Calculated properties

bare TiN(100), reaction [CH3O3S]* + MoCl5 → Cl* + [CH3O3S]MoCl4* at a full inhibitor layer of methanesulfonic acid (bound by MeSO3H → CH3SO3* + ½ H2; 5.6 per nm²), 1.78 nm² cell by r2SCAN+rVV10 (remark: not checked against measurements; from a constrained structure, not a true saddle) => transition-state energy (relative to the separated reactants) 3.34 eV
clean (111) facet of Cu, reaction [C4H7O2]* + Ru(tmm)(CO)3 → [C4H7O2]Ru(tmm)(CO)2* + CO (Ru(tmm)(CO)3 = tricarbonyl(trimethylenemethane)ruthenium) at a full inhibitor layer of butanoic acid (bound by nPrCOOH → C4H7O2* + ½ H2; 6.1 per nm²), simulation cell cross-section 1.48 nm² by r2SCAN+rVV10 (remark: not checked against measurements; from a constrained structure, not a true saddle) => transition-state energy (relative to the separated reactants) 4.17 eV, activation barrier (from the adsorbed state) 4.57 eV